At the HSE06+D3 level, GaCuI2 [P3m1, #156] shows a heat of formation of -0.24 eV/atom.